ordered NbSe₁.₅Te₀.₅, 2D sheet, +1% in-plane biaxial strain by PW91 => density of states within about 0.2 eV of the Fermi level 0.862 states/eV per atom
TiZrSe₂Te₂ (Pm, monoclinic), constrained to the TiPtSe₂Te₂ lattice by PBE+D3(BJ) (remark: doubtful) => density of states within about 0.2 eV of the Fermi level 0.358 states/eV per atom
PdPtGeSi (Pm, monoclinic), (001) biaxial strain, ε = +2% by GGA-PBE => density of states within about 0.2 eV of the Fermi level 0.239 states/eV per atom
HfZrVN₃ (P3m1, trigonal), under +6.75% shear between [112̄0] and [0001] by r²SCAN (remark: doubtful) => density of states within about 0.2 eV of the Fermi level 0.500 states/eV per atom, energy relative to the unstrained cell 29.46 meV/atom, shear stress 12.87 GPa
L10 NiZn (P4/mmm), -0.5% uniaxial strain along [110] by optB88-vdW => density of states within about 0.2 eV of the Fermi level 0.311 states/eV per atom, energy relative to the unstrained cell 0.096 meV/atom, uniaxial stress, positive in tension -0.520 GPa
δ2-molybdenum mononitride by LDA => density of states within about 0.2 eV of the Fermi level 0.473 states/eV per atom, mean Fermi velocity 6.897 10⁵ m/s
MnVSb₂ (P3̄m1, trigonal) by WC => density of states within about 0.2 eV of the Fermi level 0.871 states/eV per atom, mean Fermi velocity 2.213 10⁵ m/s, spin polarisation near the Fermi level 27.78 %, largest spin moment on one atom 2.806 μB
CaMn₂Sb₂ (P3̄m1, trigonal), (0001) biaxial strain, ε = -0.8% by GGA-PBEsol (remark: doubtful) => density of states within about 0.2 eV of the Fermi level 0.328 states/eV per atom
AuAg3Sn4 (P2/m) by GGA-PBE => density of states within about 0.2 eV of the Fermi level 0.358 states/eV per atom
Sr2SbVO6 (P4/mmm) by PBE+U => density of states within about 0.2 eV of the Fermi level 0.144 states/eV per atom, spin polarisation near the Fermi level 77.87 %, largest spin moment on one atom 1.724 μB
Ni3Cu3In2 (R-3m) by revPBE => density of states within about 0.2 eV of the Fermi level 0.539 states/eV per atom
europium telluride (Fm3̄m, cubic) by GGA-PBEsol (remark: doubtful) => density of states within about 0.2 eV of the Fermi level 0.730 states/eV per atom, spin polarisation near the Fermi level 83.28 %
In (I4/mmm), +3% biaxial strain in the (001) plane by PBE+D3(BJ) => density of states within about 0.2 eV of the Fermi level 0.492 states/eV per atom, mean Fermi velocity 13.72 10⁵ m/s
Bi2Te (P4/nmm), at 1.5 GPa by PBE+D3(BJ) => density of states within about 0.2 eV of the Fermi level 0.576 states/eV per atom
HfMoN₂ (P3̄m1, trigonal) by WC => density of states within about 0.2 eV of the Fermi level 0.264 states/eV per atom, mean Fermi velocity 3.895 10⁵ m/s
LaSc₂N₃ (P3̄m1, trigonal), constrained to the YSc₂N₃ lattice by GGA-PBE (remark: doubtful) => density of states within about 0.2 eV of the Fermi level 0.054 states/eV per atom